Compound  Space group  Functional  Remark  Result
cubic In26 Mo1 P26 Sn1  F-43m, no. 216  r2SCANh  the magnetic order is undecided  magnetic moment per atom 0.04 Bohr magnetons per atom
(100)-oriented orthorhombic Au1 Bi1 K2 surface  Cmcm, no. 63  r2SCAN meta-GGA  -  ionisation energy 1.93 eV
Zn2Ti3O8  P1  HSE06 hybrid DFT  -  enthalpy of formation -2.68 eV/atom
tetragonal H2 Na4 O3  I4/mmm, no. 139  r2SCAN+rVV10  -  magnetic moment per atom 0.00 Bohr magnetons per atom
Al2V4O13  P-1  r2SCAN meta-GGA  -  B0 67 GPa
AgIn8Al7O24  P-6m2  r2SCANh  -  calculated VBM–CBM gap 1.67 eV
hexagonal H1 S6 Sn2 Ta3  P63/mcm, no. 193  r2SCAN+rVV10  -  mean atomic volume 19.9 Å³/atom
(110)-oriented monoclinic As1 C3 F8 N3 surface  C2/c, no. 15  r2SCAN+rVV10  -  γ_surf 0.11 J/m^2